Computed values

Crystal, Space group, Case, Theory, Remark, Result
Cu4As, No. 87, -, r²SCAN+D3(BJ), doubtful: it includes the strain energy of another functional's geometry, ΔEf 0.04 eV atom⁻¹
Sr2LuBiO6, No. 148, "Sn at the Bi position (SnBi), 1-in-4 replacement", N12, -, ΔE_sub -0.71 eV
SnGe3, No. 148, -, r²SCAN+SOC, -, N(E) within ~0.2 eV of EF 0.191 states/eV per atom
Hg3Zn2Te5, No. 119, "(100)-oriented surface, 6.7 Å thick film", r2SCAN, -, CBM depth below vacuum 3.92 eV
CoCu2Al4, No. 12, "Ni at the Cu position (NiCu), 1-in-10 replacement", r2SCAN, -, N(E) within ~0.4 eV of EF 0.498 states/eV per atom
Ca2PtZn3Ga4, No. 115, "Zr at the Ca position (ZrCa), 1-in-8 replacement", HSE06, doubtful, ΔE_sub 0.65 eV
Ag5SnSe6, C2/m, "neutral Se-on-Ag antisite (site 3 of 3), 36-atom cell, from the pure elements", HSE06, doubtful: it includes the strain energy of another functional's geometry, formation energy 0.55 eV
MgHfIr2, No. 123, "(110)-oriented surface, 6.8 Å thick film", PET-MAD-S 1.6 (machine-learned potential), -, surface energy per unit area 2.16 J m⁻²